{"compound": "C", "space_group": "Fd-3m", "system": "(Ge_C + C_i) complex, lowest formation energy configuration for each q", "method": "HSE06 hybrid DFT", "ΔV_rel (q = +1, E_F = E_V) [Å³]": 20.9, "relaxation volume at charge +1, Fermi level at the bottom of the conduction band [Å³]": 21.8, "lower bound over defect orientations of the formation energy change per unit tensile biaxial strain in the (001) plane, charge +1, Fermi level at VBM [meV/%]": -1284, "largest (most positive) strain derivative of the formation energy among defect orientations, (001) biaxial tension, charge state +1, Fermi level at the valence band maximum [meV/%]": -756, "dE_f/dε for uniaxial stress ∥ [110] (ε > 0 in tension, q = +1, E_F = E_VBM, min. over orientations) [meV/%]": -654, "strain coefficient of the formation energy (tension positive) for uniaxial loading along [110] with free lateral relaxation, most positive over orientations, charge +1, Fermi level at E_V [meV/%]": -329}
{"compound": "rutile SnO2", "system": "(Sb_Sn + V_Sn) complex, lowest formation energy configuration for each q", "method": "DD-r2SCAN", "remark": "not checked against measurements", "ΔV_rel (q = -3, E_F = E_V) [Å³]": 5.6, "relaxation volume at charge -3, Fermi level at the bottom of the conduction band [Å³]": -20.2, "gradient of formation energy against tensile biaxial strain, (001) plane, charge -3, p-type limit (E_F at VBM) [meV/%]": -137, "strain sensitivity of the charged-state formation energy at the VBM, q = -3, uniaxial tensile stress along [100], signed per unit tensile strain [meV/%]": -27}
{"compound": "cubic In2O3", "system": "(F_O + Zn_In) complex, lowest formation energy configuration for each q", "method": "DD-r2SCAN", "remark": "not checked against measurements", "ΔV_rel (q = +1, E_F = E_V) [Å³]": -2.2, "relaxation volume at charge +1, Fermi level at the bottom of the conduction band [Å³]": 3.5}
{"compound": "beta-Ga2O3", "space_group": "C2/m", "system": "Ca on Ga's site next to interstitial H, in its lowest form at each charge", "method": "r2SCAN meta-GGA", "remark": "not checked against measurements", "Ω_rel at q = 0 [Å³]": 13.2, "slope of the defect formation energy versus biaxial strain in the (001) plane (tensile positive) for charge state 0 [meV/%]": -257, "∂E_form/∂ε for [100] uniaxial loading with free lateral relaxation, tensile strain positive, charge 0 [meV/%]": -81}